Simulation summary

Formula  Symmetry  Case  Method  Remark  Result
La4SiO2  Cmcm  -  DFT (r2SCAN)  -  volume per atom 22.7 Å³/atom
NaMg(SO4)F·2H2O(101) slab  P21/m  -  DFT (r2SCAN)  -  IP 6.41 eV
HgSn2Bi2 intermetallic  I4/mmm  -  Meep, on r²SCAN+rVV10  -  wire-grid extinction ratio (ER) at λ = 193 nm 3.6 dB; pass-axis transmittance of the wire grid at 193 nm 27 %
Sc2Ba3O5Br2  I4/mmm  -  an optimally tuned hybrid (PBE-based, with a spin-orbit correction)  -  calculated difference between the minimum direct gap and the fundamental gap with the optimally tuned hybrid functional 0.12 eV
Ga2Ag2TeS3(20-1) slab  C2  -  r²SCAN+rVV10  -  surface energy per unit area 0.51 J m-2
CaSnI4 (calcium tin iodide)  C2/m  (100) slab  DFT (r2SCAN)  -  IP 6.11 eV
Ga2GeSe  I-42d  -  hybrid DFT (HSE06)  -  Nv*K* (electrons, HSE06) 0.9; me* (HSE06, lightest direction) 0.07 m_0; me* (HSE06, heaviest direction) 0.07 m_0; HSE06 minimum direct CB1–CB2 splitting near the CBM 0.72 eV; assured electron complexity factor (HSE06) 0.9; assured electron DOS mass mde calculated with the HSE06 hybrid functional 0.07 m_0
Ti4NiC2  Cmcm  -  r²SCAN, for the best-conducting or the mean polarisation  above a zero of ε1 at 1.88 eV that is too damped to count  lowest plasmon excitation energy (polarization-averaged or polarized along the best-conducting direction) 18.32 eV
Sr2BeSi2O7  P-421m  -  DD-RSH-CAM with spin-orbit coupling  -  calculated energy band gap 9.10 eV
Tl2Hg5Te8 (thallium mercury telluride)  I-4m2  -  r²SCAN+rVV10  -  net magnetization 0.00 μB/atom
Ag3Se4Cl  R3m  -  HSEsol, of the electrons alone, at long wavelengths  -  optical anisotropy Δn 0.349; n 2.481
CeRuC2 (cerium ruthenium carbide)  Amm2  -  DFT (r2SCAN)  -  maximum on-site magnetic moment 0.44 μB; saturation magnetic polarisation Js 0.00 T; abs((N_↑ − N_↓)/(N_↑ + N_↓)) at EF 0.00 %; energetic preference for ferromagnetism over the lowest-lying alternative ordering -11 meV per magnetic atom
Ag2FeI4  I-42m  -  r²SCANh  -  volume per atom 37.5 Å³/atom
inverse Heusler AlFeCo2  -  double counting: fixed, bands: r2scan, kelvin: 600, wavelength: 5000  r²SCAN+DMFT at 600 K with a fixed double counting  -  paramagnetic gap from the DMFT optics calculation 0.0 eV; 5000 nm optical reflectivity within DMFT 81 %; DMFT absorption coefficient at 5000 nm 23.7 per μm; optical spectral weight ratio SW_DMFT/SW_band (0.5 eV cutoff) 103 %; α_sol (flat surface, DMFT) 37 %; daylight transmittance of a 10 nm film of the metal from dynamical mean-field theory 26 %
Ga4GeAs2Te  I-42m  temperature: 300  hybrid DFT (HSE06)  -  κph at 300 K along the most thermally conductive direction, from the BTE at the HSE06 level 16.79 W/m·K; average isotopically pure lattice thermal conductivity at 300 K (BTE, HSE06) 16.57 W/m·K; fractional four-phonon scattering rate Γ4/Γ_tot of heat-carrying phonons at 300 K from the HSE06 Boltzmann transport equation (BTE) 8.8 %; cutoff MFP giving half of the total lattice thermal conductivity at 300 K by the BTE with the HSE06 hybrid functional 159.4 nm; a-axis lattice thermal conductivity at 300 K (BTE, HSE06) 16.79 W/m·K; b-axis lattice thermal conductivity at 300 K (HSE06, phonon BTE) 16.79 W/m·K
SrSc2O4  Cmcm  -  DFT (r2SCAN)  -  volume per atom 12.6 Å³/atom
Ca4ZrN4 (calcium zirconium nitride)  P-1  -  DFT (r2SCAN)  -  κph,a (300 K, r2SCAN BTE) 7.29 W/m·K; BTE-calculated b-direction phonon thermal conductivity κph at 300 K in r2SCAN 7.08 W/m·K; phonon thermal conductivity along the c axis at 300 K from r2SCAN Boltzmann transport calculations 6.87 W/m·K; phonon MFP at 50% of cumulative κL at 300 K from the Boltzmann transport equation with r2SCAN 45.6 nm; lattice contribution to the thermal conductivity at 300 K (directional average, single isotope per element, r2SCAN + BTE) 7.23 W/m·K; four-phonon contribution to the total scattering rate of heat-carrying phonons at 300 K (BTE, r2SCAN) 3.2 %
Ag3PS4 (silver orthothiophosphate)  Pmn21  -  r²SCAN, of the electrons alone, at long wavelengths  -  optical anisotropy Δn 0.053; n 2.533
Ba4Nb25O40 (barium niobium oxide)  P2/m  -  DFT (r2SCAN)  -  B0 186 GPa
La6BO6N3  Cmcm  -  hybrid DFT (HSE06)  -  calculated smallest direct gap 2.02 eV; calculated E_gap with SO coupling 2.02 eV
SrGa2S4 (strontium gallium sulfide)  Cccm  (011) slab  r²SCAN+rVV10  -  surface energy per unit area 0.41 J m-2
FeOsSi2 (iron osmium silicide)  P21  -  DFT (r2SCAN)  -  B0 224 GPa
BeCr2O4 (beryllium chromite)  Pnma  temperature: 300  Boltzmann equation in PBEsol  -  mean frequency-normalised phonon broadening at 300 K from Boltzmann transport with the PBEsol functional 0.52 %; relative contribution of phonon coherences to the lattice thermal conductivity at 300 K (BTE, PBEsol) 1.03 %
Mg5CdS6 (magnesium cadmium sulfide)  P31m  temperature: 600, bands: hse06, doping: 21  Boltzmann transport with scattering in proportion to the density of states (r²SCAN's bands fitted to HSE06's, with spin-orbit coupling)  -  Seebeck coefficient α with DOS-proportional scattering at a p-type doping level of 10²¹ cm⁻³ and 600 K 108 μV/K